First-principles data

Task: estimate the DFT (r2SCAN) result for trigonal PdIr2O6 (P321).
Answer: total magnetic moment per atom 0.0 Bohr magnetons per atom

Task: estimate the DFT (r2SCAN) result for tetragonal LiSr6Tl (I4/mmm).
Answer: total magnetic moment per atom 0.0 Bohr magnetons per atom

Q: What does DFT (r2SCAN) give for MnCo2Pt8 (C2/m)?
A: The total magnetic moment per atom is 1.0 Bohr magnetons per atom.

Task: estimate the DFT (r2SCAN) result for tetragonal Ti4Pd5Cu (P4/mmm).
Answer: total magnetic moment per atom 0.0 Bohr magnetons per atom

Q: What does DFT (r2SCAN) give for orthorhombic HfCo6Ga5 (Cmmm)?
A: The total magnetic moment per atom is 0.0 Bohr magnetons per atom.

Task: estimate the DFT (r2SCAN) result for trigonal CdMnPtO6 (P-31c).
Answer: total magnetic moment per atom 0.1 Bohr magnetons per atom

Q: What does r²SCAN+U give for orthorhombic MnSO4 (manganese sulfate) (Pnma)?
A: The total magnetic moment per atom is 0.0 Bohr magnetons per atom.

Task: estimate the r²SCAN+U result for triclinic Cu7V6O19 (P-1).
Answer: total magnetic moment per atom 0.0 Bohr magnetons per atom